Calculated properties

formula & symmetry & case & theory & remark & result \\
\hline
Ru incorporated on the Ti sublattice where C54-type TiSi$_2$(001) coherently joins O-terminated low-quartz SiO$_2$(0001) & - & substitutional on Ti, 1.3 Å off the interface plane, area per solute 0.59 nm², surface cells matched 1:1, θ = 0.1°, ε(SiO$_2$) = -2.9% and -3.4%, a < b < c convention & r²SCAN & not checked against measurements; an idealized interface, with no sites tried inside the SiO2 & segregation energy E$_{seg}$ (zero: solute substituting in bulk TiSi$_2$, negative: bound) -0.43 eV \\
TaN & P-6m2 & cleavage through a sheet of interstitial C in the (10-10) plane, WC-type structure, 2.95 C per nm² or 1 per 4 primitive cells of the plane, neutral cell, cut between atomic planes 1.70 Å apart, with N outermost on one side and Ta on the other & r²SCAN & r2SCAN probably overstates the clean faces' magnetism & energy per unit area to pull the two half-crystals rigidly apart by 2.2 Å 5.237 J m⁻²; unrelaxed W$_{sep}$ at large separation 5.417 J m⁻² \\
amorphous In-Zn oxide (In:Zn = 1:2) & - & O atom (of a hydroxyl; neighbours Zn at 1.93 Å (which has 4 O), Zn at 2.00 Å (5 O); H at 0.962 Å; 0.96 Å from the defect) at interstitial H (charge -1; as a hydroxyl; nearest metals Zn at 2.4 Å, Zn at 2.5 Å, In at 2.9 Å, Zn at 3.0 Å and In at 3.1 Å) & HSE06 on r²SCAN geometries & such values missed their lab check; a learned potential made the glass; it may ionize in a larger cell; metals trap two of the electrons, and in HSE06 such forms are almost never as stable as charge +1; includes a lasting rearrangement of the glass & ¹⁷O quadrupole coupling C_Q (eQV_zz/h) -7.56 MHz; asymmetry parameter of the nuclear quadrupole interaction 0.28 \\
low-density a-InGaZnO$_4$ model with ρ = 4.75 g·cm⁻³ & - & O atom (bonded to 2 In, 1 Ga and 1 Zn; 3.10 Å from the defect) at an O vacancy with one H 4.1 Å away (charge +1; as H on metal; the missing O was bonded to 2 Ga and 1 Zn; the metals nearest to the vacant site are Zn at 2.0 Å, Ga at 2.5 Å, Ga at 3.3 Å, In at 3.6 Å and In at 3.7 Å) & r²SCAN & not checked against measurements; a learned potential made the glass; includes a lasting rearrangement of the glass; without the cell's charged background, about 0.2 eV higher per unit of positive charge; with the core hole its sign may differ & initial-state chemical shift of the O 1s binding energy from its mean in the defect-free film 0.52 eV; O 1s binding energy shift in the initial-state approximation, relative to the same atom without the defect 0.12 eV \\
rutile GeO2 & P42/mnm & Pd on Ge's site, charge -1, spin 1/2, about C2h symmetry, nucleus: Ge with 6 O at 1.87 to 1.92 Å, 3.42 Å from the atom with the most spin, mean of 2 alike & DD-PBE0 on HSE06 geometries & the isotropic part lacks core polarization & isotropic component of the germanium-73 hyperfine tensor -1.41 MHz; ⁷³Ge anisotropic hf coupling A$_{aniso}$ (A∥ = A$_{iso}$ + 2A_aniso) -0.08 MHz \\
indium phosphide InP & F$\bar{4}$3m, cubic & Li interstitial at the In core of the perfect 60° dislocation, Burgers vector 1/2⟨110⟩, line along ⟨110⟩, glide plane (111), core structure: glide set, with a 5/7 ring and a single period, one defect per 16.7 Å of line & HSE06 on r²SCAN geometries & the same calculation in r2SCAN missed its lab check in Si; only the best place tried, as it's hardly bound or is repelled; includes the potential of a charged line, which depends on the cell & segregation energy to the dislocation for charge state +1, sign chosen so that positive means attraction -0.01 eV \\
O$_3$(a) → O$_2$(a) + O(a) on Ru(10$\bar{1}$5) precovered with 1.2 2,4-dimethylpentadienyl/nm² & - & 1.69 nm² cell, dmpd: 2,4-dimethylpentadienyl & harmonic transition-state theory on rev-vdW-DF2 & this method missed its lab check on clean surfaces' barriers; an adsorbed state may be short-lived; it may split as it lands; no saddle was found on the path & lg(k$_{fwd}$/s⁻¹) at 200 °C 13.0; lg(k$_{fwd}$/s⁻¹) at 300 °C 13.1; lg(k$_{fwd}$/s⁻¹) at 400 °C 13.1; log10 of the reverse rate constant in s⁻¹ at 300 °C, per site at unit coverages -15.3 \\
beta-Ga$_2$O$_3$ & - & Mg–Mg defect pair (Mg$_\text{Ga}$–Mg$_\text{Ga}$), charge +1, spin 3/2, on the Ga site with 6 O at a mean 2.00 Å and the Ga site with 6 O at a mean 2.00 Å, about C1 symmetry, nucleus: Mg with 6 O at 1.97 to 2.15 Å, part of the defect, 2.15 Å from the atom with the most spin & r²SCAN on HSE06 geometries & the isotropic part lacks core polarization & ²⁵Mg Fermi contact term a$_{iso}$ 1.25 MHz; anisotropic ²⁵Mg hyperfine coupling constant b (A∥ = a + 2b) 0.05 MHz \\
In-Ga-Zn oxide (amorphous, 2:1:3 metal atomic ratio) & - & In atom (with a share of the trapped electrons; neighbours O at 2.17, 2.21 and 2.23 Å; nearest metal Zn at 2.85 Å; 1.56 Å from the defect) at an O vacancy holding one H (charge -1; as H on metal; the missing O was bonded to 1 In and 3 Zn; nearest metals In at 1.6 Å, Zn at 2.0 Å, Zn at 2.0 Å, Zn at 2.2 Å and Zn at 3.1 Å) & r²SCAN ΔSCF & not checked against measurements; a learned potential made the glass; it may ionize in a larger cell; metals trap two of the electrons, and in HSE06 such forms are almost never as stable as charge +1; without the cell's charged background, about 0.2 eV higher per unit of positive charge & core-electron binding energy shift ΔCEBE of In 3d from the In mean in the defect-free film -0.16 eV \\
NO* on Al-terminated D0₂₃ (tI16) ZrAl$_3$(110) & - & - & detailed balance with unit sticking on rev-vdW-DF2 & this method missed its lab check on binding energies; some starts fell apart, so it may be short-lived & log10 of the desorption rate constant in s⁻¹ at 200 °C -16.6; log10 of the desorption rate constant in s⁻¹ at 300 °C -10.7; log10 of the desorption rate constant in s⁻¹ at 400 °C -6.6 \\
hafnium zirconium oxide HfZrO$_4$ & Pc, monoclinic & Ti–F defect pair (Ti$_\text{Hf}$–F$_\text{O}$), spin-1/2 center of approximate C1 symmetry in the +2 charge state, on the O site bonded to 1 Hf and 2 Zr (mean bond length 2.11 Å), polar o-phase, Hf and Zr ordered on alternate (001) planes & DD-PBE0 on HSE06 geometries & - & total fluorine spin population 0.00 electrons; total hafnium spin population -0.01 electrons; total oxygen spin population 1.05 electrons; total titanium spin population -0.04 electrons; total zirconium spin population -0.01 electrons \\
clean Co(0001) & - & surface Co atom (bonded to 9 Co, and to C of the adsorbate; 0.1 Å above the adsorbate-free surface's top heavy atom) beside intact adsorbed W(CO)6, surface coverage 1.19 nm⁻² & r²SCAN on r²SCAN+rVV10 geometries & at best metastable, as a reacted form is lower & Co Bader charge (ground state) -0.02 e; final-state Bader charge of Co, including the core-hole charge -0.08 e; local spin magnetic moment on Co in the ground state 1.31 Bohr magnetons; site-resolved Co spin moment after core-hole creation 0.25 Bohr magnetons \\
rutile SnO2 & P42/mnm & Co on Sn's site, charge -1, spin 2, about D2h symmetry, nucleus: Sn with 6 O at 2.03 to 2.09 Å, 3.68 Å from the atom with the most spin, mean of 4 alike & r²SCAN on HSE06 geometries & the isotropic part lacks core polarization & a$_{iso}$(¹¹⁹Sn) -3.64 MHz; A$_{dip}$(¹¹⁹Sn) (A∥ = A$_{iso}$ + 2A_dip) -1.00 MHz \\
(0001)-oriented α-Al$_2$O$_3$ with a hydroxylated surface, 15.3 bridge-bonded OH per nm² & - & reaction O-H* + Ga2Cl6 → O-Ga2Cl5* + HCl (first ligand exchange), 1.37 nm² slab cell & ωB97M-V//r²SCAN+rVV10 & r2SCAN+rVV10 missed its lab check on barriers; a barrierless path may exist; a higher saddle may lie on the way; other bonds change too & activation energy of the reverse reaction starting from the adsorbed products 0.49 eV \\
α-cristobalite SiO$_2$(101) surface with 4.9 single silanol groups/nm² & - & reaction O-Ta(NMe2)4* + H2O2 → O-Ta(NMe2)3(OOH)* + HNMe2 (co-reactant's ligand exchange; following O-H* + Ta(NMe2)5 → O-Ta(NMe2)4* + HNMe2; the grafted Ta is bonded to one O of the surface), periodic cell with a 1.63 nm² cross section & r²SCAN+rVV10 & not checked against measurements & energy change on reactant adsorption (adsorbed minus separated) -0.80 eV; reaction energy from separated reactants to separated products -0.53 eV; E$_{rxn}$ at the preferred site among those considered (non-interacting reactants to non-interacting products) -0.93 eV; reaction energy ΔE from non-interacting reactants to adsorbed products, desorption not included -1.82 eV; desorption energy of the gaseous byproduct 1.29 eV \\
In-Ga-Zn oxide (amorphous, 1:3:6 metal atomic ratio) & - & Zn atom (bonded to 4 O; to 5 O without the defect; 2.54 Å from the defect) at an O vacancy (charge 0; the missing O was bonded to 1 Ga and 3 Zn; nearest metals Ga at 1.4 Å, Zn at 1.7 Å, Zn at 1.8 Å, Zn at 2.5 Å and Zn at 3.5 Å) & r²SCAN & not checked against measurements; a learned potential made the glass; with the core hole its sign may differ & initial-state chemical shift of the Zn 1s binding energy from its mean in the defect-free film 0.08 eV; Zn 1s binding energy shift in the initial-state approximation, relative to the same atom without the defect 0.19 eV \\
step TiBr$_4$* + H* -> TiBr$_3$* + HBr* on Si-terminated C54 TiSi$_2$(111) at 17.6 H per nm² precoverage & - & simulation cell of 1.36 nm² in the surface plane & harmonic transition-state theory on r²SCAN+rVV10//rev-vdW-DF2 & the same calculation in rev-vdW-DF2 missed its lab check on clean surfaces' barriers; the surface itself rearranges; an adsorbed state may be short-lived; the layer has a lower arrangement that the search missed; the barrier may be too high, as the path starts above the reactants' lowest state; the layer rearranges into a higher form than its reference, and a lower one may exist; the search may have missed a lower arrangement of the layer; may include a further rebuilding of the surface; the path's real top is probably higher; only an estimate, as no saddle converged; may be too fast, as any rise to the separated fragments isn't counted & log10 of the forward rate constant in site⁻¹ s⁻¹ at 200 °C and unit coverages -12.9; log10 of the forward rate constant in site⁻¹ s⁻¹ at 300 °C and unit coverages -8.4; log10 of the forward rate constant in site⁻¹ s⁻¹ at 400 °C and unit coverages -5.2 \\
a-In-Zn-O (cation ratio In:Zn = 5:1) & - & In atom (neighbours O at 2.07, 2.17, 2.19 and 2.20 Å; H at 1.87 Å; nearest metal In at 3.04 Å; 1.87 Å from the defect) at interstitial H (charge -1; as H on metal; nearest metals In at 1.9 Å, In at 2.0 Å, Zn at 2.7 Å, In at 3.2 Å and In at 3.4 Å) & LAK on r²SCAN geometries & such values missed their lab check, which had only other elements; a learned potential made the glass; usually not the lowest form at this charge & QCC C_Q for In-115 248 MHz; asymmetry parameter of the nuclear quadrupole interaction 0.68 \\
bond scission in RuCl2(CO)3* to give RuCl2(CO)2* and CO* on Al-terminated RuAl(100) with a pre-existing H adlayer of 13.0 atoms per nm² & - & slab area 1.07 × 10⁻¹⁴ cm² per cell & harmonic transition-state theory on r²SCAN+rVV10//rev-vdW-DF2 & the same calculation in rev-vdW-DF2 missed its lab check on clean surfaces' barriers; the barrier may be too high, as the path starts above the reactants' lowest state; the layer rearranges into a higher form than its reference, and a lower one may exist; any barrier to entering the layer is left out; may be too fast, as any rise to the separated fragments isn't counted & log10(reaction probability per collision from the gas) at 300 °C, site blocking by the layer ignored 0.0 \\
tantalum silicide TaSi$_2$ & P6$_2$22, hexagonal & P interstitial migration, kick-out path (P onto the Si site, Si ejected), highest saddle for diffusion in 3D, P bonded to 4 Si and 3 Ta, with off-lattice host Si & r²SCAN & rough, from a coarse k-mesh & trace of the relaxation volume tensor 15.4 Å³ \\
coherent, periodic (111) multilayer of perovskite-phase SrTiO$_3$ and BaZrO$_3$ & - & alternating 2 and 2 cation layers, stress-free, space group P1, pseudocubic axes with a ≤ b ≤ c & r²SCAN+rVV10 & not checked against measurements & unit-cell edge length a 4.050 angstrom; cell parameter along the b axis 4.050 angstrom; c-axis length 4.050 angstrom; V$_{cell}$/Z 66.43 Å³; mean interoctahedral B–X–B bond angle 173.5 degrees; maximum lattice angle deviation from 90° 0.1 degrees \\
F/Si(100)-(2×1) (two F per dimer, one on each atom) & - & one impact of a neutral 50 eV Ar atom, impinging normally, impact parameters 1.28 Å (F, 1.5 Å above the top) and 1.26 Å (Si, at the top), slab 0 K & r²SCAN & not checked against measurements; not converged with the k-mesh; one trajectory, not a mean & reaction energy for initial slab + free projectile → relaxed slab + outgoing species at rest 10.26 eV \\
Ge(110), with one H on each top Ge atom, after adsorbing 1.5 O per nm² & - & removal of one surface atom as Ge(g), 1.36 nm² cell & rev-vdW-DF2//r²SCAN+rVV10 & not checked against measurements; an upper bound & energy cost of removal at the easiest site found, with any ligands abstracted from the surface 5.23 eV \\
β-phase PbF$_2$(111) & - & ligand transfer F* + SiCl2(CH3)2 → Cl* + SiFCl(CH3)2, which hands Cl to a top Pb atom (originally bonded to 7 F), lateral cell area of 1.35 nm² & r²SCAN+rVV10 & not checked against measurements; may include a rearrangement of the surface & reaction energy from the separated reactants to the separated products -0.95 eV \\
Si-O hydrolysis aided by H2NCH2CH2NH2 (aqueous, SiO$_2$ modeled as the cluster Si(OSiH$_3$)$_3$-OH) & - & with 3 extra explicit water molecules and 1 M etchant, via an associative route & LC-ωPBE-D3(BJ)/SMD//B3LYP-D4 & this method missed its lab check; the change with temperature is unreliable & lg(k/s⁻¹) per bond from Eyring theory at 80 °C and c(etchant) = 1 mol/L 3.7 \\
zircon-type HfSiO$_4$ & - & Y–Ti defect pair (Y$_\text{Hf}$–Ti$_\text{Hf}$), charge 0, spin 1/2, about C1 symmetry, nucleus: O with 1 Si at 1.62 Å and 2 Hf at 2.20 to 2.26 Å, 4.53 Å from the atom with the most spin & DD-PBE0 on HSE06 geometries & - & ¹⁷O isotropic hyperfine coupling constant -2.17 MHz; ¹⁷O anisotropic HFCC A$_{aniso}$ (A∥ = A$_{iso}$ + 2A_aniso) -4.37 MHz; oxygen-17 quadrupole coupling constant (QCC) 3.65 MHz; ∫(ρ↑ − ρ↓) dV over the atom's Voronoi cell 0.023 electrons \\
HfO$_2$($\bar{1}$11) (monoclinic, hydroxylated, terminal OH 2.3/nm², bridging OH 2.3/nm²) & - & band of the antisymmetric Hf-O stretch of O bonded to three Hf and Mo (one mode per cell) at the reacting site after the step O-MoO2Cl* + H2O → O-MoO2(OH)* + HCl (earlier: MoO2Cl2 binds at O-H and loses Cl as HCl), lateral cell size 1.3 nm² & r²SCAN+rVV10 & the product may have lower forms & average bond length for the stretching mode 2.219 angstrom; longitudinal interatomic force constant (Cartesian IFC) of the bond 1.4 eV/Å² \\
a-In-Ga-O (cation ratio In:Ga = 1:5) & - & Ga atom (bonded to 4 O at 1.81 to 1.89 Å) (the lower in coupling of 2 such), non-defective cell, melt-quench realization 3 & r²SCAN with semicore states & such values missed their lab check; a learned potential made the glass; the sign means little, as η is near 1 & ⁷¹Ga quadrupole coupling constant (C_Q) -20.0 MHz \\
Cu & Fm-3m & cleavage through a sheet of Bi on Cu sites in the (111) plane, 6.03 Bi per nm² or 1 per 3 primitive cells of the plane, neutral cell, cut between atomic planes 2.06 Å apart & RPBE on rescaled r²SCAN geometries & not checked against measurements; the guests by themselves already part the crystal & relaxed W$_{sep}$ (total for the two surfaces) 0.588 J m⁻² \\
heavily sulfur-doped 3C-SiC (F-43m) with 1.56% silicon-site substitution (7.6×10²⁰ cm⁻³) & - & periodically repeated neutral impurity with -43m point symmetry, at the pure host's r2SCAN lattice constants, SOC not included & TASK on r²SCAN geometries & not checked against measurements; another form is close in energy, and other methods may prefer it & height of the Fermi level above the conduction band bottom in the undoped crystal with the same free-electron density and a uniform neutralising background 0.691 eV \\
(000$\bar{1}$) face of 4H-SiC with one H on each top C atom, after adsorbing 6.1 H atoms per nm² & - & lateral cell area of 0.98 nm² & RPBE//r²SCAN+rVV10 & a rebuilt layer, which a real surface needn't reach; on the hexagonally stacked one of this polytype's two terraces; r2SCAN+rVV10 missed its lab check on level shifts & modification-induced vacuum level shift, measured against the potential deep inside the slab 0.41 eV \\
lone Os adatom at an A-type step edge on the Os(0001) surface & - & - & transition-state theory on PBEsol with r²SCAN+rVV10's prefactor & the same calculation in r2SCAN+rVV10 missed its lab check on barriers; the prefactor is assumed, and may be tenfold off & rate constant k(25 °C) per path for descent of the step by the exchange mechanism 9.9e-06 s⁻¹ \\